Calculations on Fe3B in Pnma, No. 62 (-1% isotropic strain within the (010) plane) with hybrid DFT (HSE06) yield a computed energy gap of 0.00 eV. Calculations on Cs2NaMnClF5 in I4mm, No. 107 with hybrid DFT (HSE06) yield a computed energy gap of 3.63 eV. Calculations on BeCu2PbSe4 in Ama2, No. 40 ([010], [001] shear strain component = +3%) with hybrid DFT (HSE06) yield a computed energy gap of 0.00 eV. Experimentally, unstrained PuRh3 (AuCu3 type, Pm-3m) has a band gap of 0 eV (metallic, no gap). Calculations on PuRh3 in Pm-3m, No. 221 (+2.4% isotropic strain within the (111) plane) with hybrid DFT (HSE06) yield a computed energy gap of 0.00 eV. As measured, S (native sulfur, Fddd) has a band gap of 2.6 eV (approximate). Calculations on S in P42/mnm, No. 136 with SCAN+rVV10 yield a computed energy gap of 0.00 eV. With r2SCAN+rVV10, we obtain for RbCuF6 in R-3, No. 148 (lattice fixed to that of RbAuF6) a computed energy gap of 1.11 eV. Calculations on CsKMg2BiSb in Aem2, No. 39 with DFT (PBEsol) yield a computed energy gap of 0.74 eV. Calculations on InAl4BAs6 in P3m1, No. 156 with DFT (r2SCAN) yield a computed energy gap of 0.00 eV. With HISS, we obtain for Ti3TaMn4 in Fmmm a computed energy gap of 0.00 eV. With hybrid DFT (HSE06), we obtain for Sn2CuTe2F2 in P-4m2, No. 115 a computed energy gap of 0.00 eV. With hybrid DFT (HSE06), we obtain for V2CS in P63/mmc, No. 194 a computed energy gap of 0.00 eV. Calculations on C10H10Cl2HgN6O2 in P-1, No. 2 with M11 yield a computed energy gap of 8.96 eV. Calculations on Bi2Ge2O7 in Fd-3m, No. 227 (uniaxial [001] strain of +2.4%, laterally clamped) with hybrid DFT (HSE06) yield a computed energy gap of 3.63 eV. With hybrid DFT (HSE06), we obtain for ordered Hf0.5Ti0.5SnS4 in C2/m, No. 12 ((001)-plane biaxial strain: +3.6%, cell clamped out of plane) a computed energy gap of 0.73 eV. Calculations on pyrite-type GeN2 (uniaxial [111] strain of -3%, laterally clamped) with evGW@r2SCAN yield a computed energy gap of 4.72 eV. Calculations on Ga5NP2As2 in R3m, No. 160 (lattice fixed to that of Al5NP2As2) with DFT (r2SCAN) yield a computed energy gap of 0.00 eV. Calculations on Pt2NiPdO8 in P-1 with rVV10 yield a computed energy gap of 0.47 eV. Calculations on SeOF2 in Pca21 with HSE06+D3 yield a computed energy gap of 5.62 eV. Calculations on gahnite (ZnAl2O4) ([001], [110] shear strain component = +1.5%) with GLLB-SC yield a computed energy gap of 6.65 eV. Calculations on C6H4BrNO in P21/c (at 4 GPa) with HSE06+D3 yield a computed energy gap of 3.89 eV. Calculations on Al4BAs5 in I-4m2, No. 119 (lattice fixed to that of Al4BP5) with hybrid DFT (HSE06) yield a computed energy gap of 1.38 eV. Measurements on unstrained YGe2 (Cc (tetragonal), I41/amd) find a band gap of 0 eV (a metal, no gap). With hybrid DFT (HSE06), we obtain for YGe2 in I41/amd, No. 141 (+2% isotropic strain within the (001) plane) a computed energy gap of 0.00 eV. Calculations on ordered Sr0.5Ca0.5MgAg2 in Pmm2, No. 25 (-1.2% isotropic strain within the (010) plane) with r2SCAN+rVV10 yield a computed energy gap of 0.00 eV. Calculations on CH7N7O4 in Pc, No. 7 with HSE06+D3(BJ) yield a computed energy gap of 3.76 eV.